Calculated properties

crystal & case & method & remark & result \\
\hline
amorphous Ge43Si20Se37 & - & r2SCAN with HSE06's shift & a learned potential made the glass; this method failed a lab check: Tauc gap, between like materials & theoretical Tauc gap 0.899 eV \\
non-crystalline silicon-nitrogen-hydrogen (30 at.% Si, 32 at.% N and 38 at.% H, 2.031 g/cm3) & - & r2SCAN & a learned potential made the glass & total dielectric constant (electronic + ionic) 5.375 \\
non-crystalline O-Hf-Si (16.7 at.% Hf and 16.7 at.% Si, balance O) & zirconium-for-silicon substitution & HSE06 & this method missed its lab check; a learned potential made the glass; only 2 of 6 sites gave a value & spread (1σ) across sites of the vertical defect level above E$_{v}$ for charge -1 to 0 0.26 eV \\
non-crystalline O-Zr-Al (18.2 at.% Zr and 18.2 at.% Al, balance O) & hydrogen interstitial defect, averaged over sites & HSE06 & this method failed its lab check; a learned potential made the glass; the carrier often lies away from the defect & (+/0) donor level above the valence band 4.56 eV; (+/0) donor level below the conduction band 0.71 eV; (0/-) acceptor level above the valence band 2.88 eV; (0/-) acceptor level below the conduction band 2.39 eV \\
amorphous Si61B28Al11 oxide & - & r2SCAN+rVV10 & a learned potential made the glass; the cells have voids & high-frequency dielectric constant 2.24; static dielectric constant (electronic + ionic) 4.27 \\
non-crystalline Ta$_{0.64}$Mg$_{0.36}$O$_{1.96}$ & - & r2SCAN+rVV10 & a learned potential made the glass; this method failed its lab check; its conductivities tend to be low & 600 K thermal conductivity by the Allen-Feldman (AF) method 0.917 W/m-K \\
amorphous Zn71Sn29 oxide & - & r2SCAN+rVV10 & a learned potential made the glass & density ρ 6.099 g/cm3; E 108.932 GPa; cation coordination number (mean) 4.750; mean bond length 2.021 angstrom; energy of formation from the elements -1.643 eV atom⁻¹ \\
non-crystalline Ta$_{0.61}$Sr$_{0.39}$O$_{1.92}$ & - & r2SCAN+rVV10 & a learned potential made the glass & specific heat capacity in the harmonic approximation at 100 K 0.154 J/g·K; specific heat capacity in the harmonic approximation at 150 K 0.214 J/g·K; specific heat capacity in the harmonic approximation at 200 K 0.259 J/g·K; specific heat capacity in the harmonic approximation at 250 K 0.293 J/g·K; specific heat capacity in the harmonic approximation at 300 K 0.318 J/g·K; specific heat capacity in the harmonic approximation at 400 K 0.351 J/g·K \\